Computed values

1. ZnTe [F-43m], Co on Zn's site, in its lowest form at each charge: HSE (remark: not checked against measurements) defect relaxation volume for q = 0 -1.5 Å³, strain derivative of the formation energy in charge state 0 under tensile biaxial strain in the (001) plane 4 meV/%, formation energy change per unit tensile strain under [110] uniaxial stress, defect charge 0 2 meV/%
2. Pca2₁ ZrO2 with Sr on 6.25% and W on 6.25% of the cation sites, fully relaxed, one Zr28Sr2W2O64 SQS, uniform shift-across (SA) switching path through Pbcm, O passing through the cation planes: r2SCAN+rVV10 V‡ per cation site 33.64 Å³, calculated band gap Eg (at the transition state) 2.9 eV
3. pristine Cu(111), intact adsorbed SiMe(NMe2)3, adsorbed at a surface density of 1.14 × 10¹⁴ per cm²: r2SCAN on r2SCAN+rVV10 geometries Φ (with adsorbate) 2.85 eV
4. third transition state in the aqueous cleavage of the W-O bond of WO2(OH)-OWO2OH (a cluster model of WO3) by two HF, 3 further explicit waters, etchant at 1 mol/L, its parts already together, a path on which the metal first binds the new group; at this point: W-O breaks: ωB97M-V/SMD//B3LYP-D4 IAO charge on the central W atom 2.21 e, IAO partial charge of the leaving oxygen atom -0.77 e
5. 4H-SiC [P6_3mc], boron substituting for carbon neighboring germanium substituting for silicon (BC–GeSi), 4H polytype, charge +1, spin 1, on the hexagonal site of Si and the quasi-cubic site of C, about C1 symmetry, nucleus: C with 4 Si at 1.89 to 1.90 Å, 3.04 Å from the atom with the most spin: r2SCAN on HSE06 geometries (remark: the ground state is unsure; in a test radical the isotropic part was over 25% off the all-electron value) isotropic HFCC for ¹³C 11.5 MHz, ¹³C anisotropic hyperfine parameter b (A∥ = a + 2b) 5.34 MHz
6. α-quartz SiO2 [P3_221], oxygen vacancy neighboring the hydrogen interstitial (V_O–H_i), net spin moment: 0 μB for charge +1, 1 μB for charge 0: r²SCAN (remark: one charge is never the lowest (negative U); one vibration describes it poorly; from an extrapolated curve; such values missed their lab check) Huang-Rhys parameter for charge state 0, from the relaxed geometry of charge state +1 160
7. MgZnO2(Pmc21):Zr_Zn 12.5%, 2.6×10²¹ cm⁻³, ordered-alloy model without spin-orbit coupling, periodic arrangement of neutral dopant atoms, undoped bulk r2SCAN cell dimensions: LAK on r2SCAN geometries (remark: not checked against measurements; the host is distorted throughout the cell; the valence band edge is ill-defined) calculated mean in-gap impurity-band position ⟨EIB⟩ − E_VBM 1.89 eV, calculated E_bottom(in-gap impurity band) − EV 1.38 eV, calculated highest energy of the in-gap dopant band relative to the VB edge 2.09 eV, fractional occupancy f of the in-gap impurity band 100 %, projection of the in-gap impurity band onto the Zr atom 2 %, degree of localisation of the in-gap impurity band on the atoms neighbouring Zr 2 %
8. cubic Y2O3, calcium substituting for yttrium neighboring an oxygen vacancy (CaY–VO), charge -1, on the Y site with 6 O at 2.28 Å, atom: O with 3 Y at 2.21 to 2.30 Å and 1 Ca at 2.37 Å, 2.4 Å from the defect: HSE06 ΔSCF on r2SCAN geometries (remark: such values missed their lab check) O 1s core-level shift relative to the perfect crystal -0.65 eV
9. wurtzite GaN [P63mc], Cd on Ga's site next to S on N's site, charge 0, Cs symmetry, local vibrational mode: the 3rd highest of 3, mainly a stretch of Cd-S, in a phonon gap: r²SCAN fraction of the mode's kinetic energy localized on the defect's S atom 0.73, mode KE fraction on one Ga (2.23 Å from defect S) 0.07, mode KE fraction on one Cd (2.41 Å from defect S) 0.06, kinetic energy fraction of the mode localized on the larger contributor of the 2 Ga neighbors at 2.21 Å from the defect S 0.05, squared amplitude of the normalised mass-weighted eigenvector on a Ga atom 2.21 Å from the defect S, smaller of 2 such values 0.04, vibration angle of the defect's S atom with respect to the c-axis 66 degrees
10. β-Si3N4(0001) surface with 6.0 NH2 groups and 6.0 NH groups per nm², etch step (*N)2(*NH)Si(OCH3) + H2O(g) → (*N)2(*NH)Si(OH) + CH3OH(g) (H2O replacing OCH3), computational cell spanning 1.50 nm² in the surface plane: transition-state theory on HSE06-D3(BJ)//r2SCAN+rVV10 with a ωB97M-V cluster correction (remark: r2SCAN+rVV10 missed its lab check on barriers; a lower path may exist) log10 reaction rate (s⁻¹ per free site, from gas, 1 Torr, 25 °C) -34.3, log10 reaction rate (s⁻¹ per free site, from gas, 1 Torr, 250 °C) -18.9, log10 reaction rate (s⁻¹ per free site, from gas, 1 Torr, 600 °C) -10.6, decadic logarithm of the barrier-crossing rate constant in s⁻¹ from the adsorbed state at 25 °C -30.9, decadic logarithm of the barrier-crossing rate constant in s⁻¹ from the adsorbed state at 250 °C -12.5, decadic logarithm of the barrier-crossing rate constant in s⁻¹ from the adsorbed state at 600 °C -2.8
11. H/Si(001)-(2×1) with rebonded SB-type steps, reaction SiH3(g) + H* → SiH4(g) (abstraction by a radical) at a surface Si atom that is rebonded to a step, cell cross-section 4.73 nm² parallel to the surface: HSE06-D3(BJ)//r2SCAN+rVV10 (remark: r2SCAN+rVV10 missed its lab check on barriers; a barrierless path may exist) apparent barrier referenced to separated reactants -0.23 eV, barrier for the back reaction of the adsorbed products 0.66 eV
12. SiH3CH3* → SiH2CH3* + H* on Si-terminated IrSi(011) (b < a < c) with 5.1 F nm⁻² preadsorbed, 1.57 nm² of surface per periodic cell: harmonic transition-state theory on RPBE//rev-vdW-DF2 (remark: any barrier to entering the layer is left out) common logarithm of the reaction probability per surface collision from the gas phase at 300 °C, layer blocking not included -6.2
13. reaction 1/14 Mo5Si3(s) + Si2Cl6(g) → 5/14 MoSi2(s) + 3/2 SiCl4(g): r2SCAN+rVV10//rev-vdW-DF2 (remark: not checked against measurements) ΔEel for the reaction -0.45 eV, Gibbs free energy change at 200 °C for gaseous reactants and products each at 1 bar -0.70 eV, Gibbs free energy change at 300 °C for gaseous reactants and products each at 1 bar -0.75 eV, Gibbs free energy change at 400 °C for gaseous reactants and products each at 1 bar -0.79 eV
14. HfZrO4 [Pc], aluminum substituting for zirconium neighboring silicon substituting for hafnium (AlZr–SiHf), polar orthorhombic phase, alternating Hf and Zr (001) layers, charge state -1, C1 symmetry: HSE06 at r2SCAN's lattice average distance between the defect Si and its 3 neighbouring O atoms in a supercell of 96 lattice sites sampled at a single k-point 1.751 Å
15. a free-standing (01-11) film of 6 cation layers cut from hexagonal (P-3m1) La2O3, indexed on a 3.9 × 3.9 × 6.1 Å cell, 2×1 cell, with 3 NH3 taken up on each face per 55 Å² cell: r2SCAN+rVV10 (remark: not checked against measurements) surface energy (mean of both faces, relative to the crystal and free NH3 at 0 K) 0.3 J/m², excess energy over bulk hexagonal (P-3m1) and gas-phase NH3 at 0 K 78.0 meV per cation, ΔE per adsorbed NH3 with respect to the clean film (negative when adsorption is favored) -0.749 eV
16. bare Ag(111) surface, band of the symmetric C-H stretch of CH3 bonded to Si (3 modes per cell) at the reacting site after the step SiMe3(NMe2) → SiMe3* + NMe2*, cell covering 1.2 square nanometres: r2SCAN+rVV10 (remark: such values missed their lab check in r2SCAN+rVV10; the product may have lower forms) harmonic freq. (intensity-weighted avg.) 2976 1/cm, ν_anh (Morse estimate) 2844 1/cm, harmonic frequency with H replaced by D 2137 1/cm